First-principles data

crystal; symmetry; system; method; result
BiInAuNi2; P3m1; -; PBE; near-Fermi-level density of states (DOS, window half-width ≈ 0.2 eV) 0.379 states/eV per atom
NbTi4N5; C2/m; -; r2SCAN; near-Fermi-level density of states (DOS, window half-width ≈ 0.2 eV) 0.420 states/eV per atom
Ru3PdGe4; Pm; -; PBEsol; near-Fermi-level density of states (DOS, window half-width ≈ 0.2 eV) 0.474 states/eV per atom
FeRuBi2O6; Cm; -; RPBE; "near-Fermi-level density of states (DOS, window half-width ≈ 0.2 eV) 0.492 states/eV per atom; near-E_F spin polarization -74.88 %; largest on-site spin moment 3.519 Bohr magnetons"
CrSi2-type tantalum digermanide; -; uniaxial strain ∥ [0001]: +1%; PBEsol; "near-Fermi-level density of states (DOS, window half-width ≈ 0.2 eV) 0.380 states/eV per atom; elastic strain energy 1.962 meV per atom; uniaxial stress σ (positive in tension) 3.933 GPa"
NbVHf2N4; P-6m2; -; r2SCAN; near-Fermi-level density of states (DOS, window half-width ≈ 0.2 eV) 0.456 states/eV per atom
LaB6 (lanthanum hexaboride); Pm-3m; P = 7.5 GPa; LDA; near-Fermi-level density of states (DOS, window half-width ≈ 0.2 eV) 0.123 states/eV per atom
δ-titanium(II) hydride; -; -; LDA; "near-Fermi-level density of states (DOS, window half-width ≈ 0.2 eV) 0.558 states/eV per atom; average Fermi velocity 1.960 10⁵ m/s"
SnInLu; Imma; -; revPBE; near-Fermi-level density of states (DOS, window half-width ≈ 0.2 eV) 0.523 states/eV per atom
TiGe2 (titanium digermanide); I4/mmm; -; optB88-vdW; "near-Fermi-level density of states (DOS, window half-width ≈ 0.2 eV) 0.956 states/eV per atom; average Fermi velocity 4.146 10⁵ m/s; ΔE (vs. Fddd phase) 168.2 meV per atom"
CrCS; Pmn21; uniaxial strain ∥ [001]: -0.5%; PBEsol; "near-Fermi-level density of states (DOS, window half-width ≈ 0.2 eV) 0.636 states/eV per atom; elastic strain energy 0.310 meV per atom; uniaxial stress σ (positive in tension) -1.618 GPa"
Al2TaSc; Pmn21; (001) in-plane biaxial strain of -1%; PBEsol; "near-Fermi-level density of states (DOS, window half-width ≈ 0.2 eV) 0.644 states/eV per atom; elastic strain energy 2.027 meV per atom; mean biaxial stress (tension positive) -1.677 GPa"